Calculated properties

DFT-PBE predicts that orthorhombic MgFeF₄ (Cmmm) has a total magnetic moment per atom of 0.67 Bohr magnetons per atom.
PBE+U predicts that monoclinic LiAg₂CrF₆ (P2₁/c) has a total magnetic moment per atom of 0.30 Bohr magnetons per atom.
DFT-r2SCAN gives YCrO3 (Pm-3m) (on the lattice of YTiO3) a total magnetic moment per atom of 0.60 Bohr magnetons per atom.
DFT-PBEsol predicts that cubic Na₆MnCl₈ (Fm-3m) ([110] axis strained by +3%, remaining dimensions unchanged) has a total magnetic moment per atom of 0.33 Bohr magnetons per atom.
DFT-r2SCAN predicts that monoclinic LiMnNiF₆ (C2/c) has a total magnetic moment per atom of 0.67 Bohr magnetons per atom.
DFT (LDA) gives tetragonal AuMnAs (P4/nmm) (remark: not the ground state) a total magnetic moment per atom of 0.00 Bohr magnetons per atom.
DFT-PBEsol gives orthorhombic Hf₂VNbO₈ (Pmm2) a total magnetic moment per atom of 0.16 Bohr magnetons per atom.
PBE+U gives orthorhombic Li₂MnCrF₇ (Imma) a total magnetic moment per atom of 0.73 Bohr magnetons per atom.
DFT-r2SCAN gives Ruddlesden–Popper Sr₃Co₂O₅Cl₂ (-0.75% [110] uniaxial strain) (remark: doubtful) a total magnetic moment per atom of 0.56 Bohr magnetons per atom.
DFT-PBE predicts that Fe7Co (Im-3m) has a total magnetic moment per atom of 2.30 Bohr magnetons per atom.
DFT-PBE predicts that tetragonal SrMnP₂ (P4/nmm) (remark: not the ground state) has a total magnetic moment per atom of 0.00 Bohr magnetons per atom.
PW91 predicts that CaMn4O8 (R-3m) (+0.5% biaxial strain in the (0001) plane) has a total magnetic moment per atom of 0.77 Bohr magnetons per atom.